* beta-Si3N4 in #176, Mn(Si) center, charge -1, spin 2, about Cs symmetry, nucleus: Si with 4 N at 1.69 to 1.75 Å, 3.1 Å from the atom with the most spin, mean of 2 alike: DD-PBE0 on HSE06 geometries integrated spin magnetization in the atom's Voronoi volume 0.011 electrons
* Ni2Al3 (10-12) in #164, outer planes as cut: AlNi/AlNi/Al/AlNi at depths of 0.0/0.5/1.3/2.0 Å, axes: 4.0 × 4.0 × 4.9 Å: r2SCAN+rVV10//rev-vdW-DF2 (remark: not checked against measurements) electron work function 4.72 eV
* the aqueous half-reaction [Ru(H2O)6]³⁺ + e⁻ ⇌ [Ru(H2O)6]²⁺: r2SCAN-D4/SMD//B3LYP-D4 with 12 explicit outer waters (remark: the method's mean absolute error on like measurements is 0.30 V; a structure keeps a stray imaginary mode) standard electrode potential relative to the standard hydrogen electrode (SHE) -0.23 V
* Al5Mo in #167, (10-10) single crystal, in-plane transport perpendicular to [-12-10], fully diffuse surface scattering (p = 0): r2SCAN + a Boltzmann size-effect model (remark: not checked against measurements; its bulk resistivity comes from a calculation that missed its lab check) ρ(295 K) of a square wire, w = h = 5 nm 61.5 μΩ-cm, ρ(295 K) of a square wire, w = h = 10 nm 40.8 μΩ-cm, ρ(295 K) of a square wire, w = h = 20 nm 29.8 μΩ-cm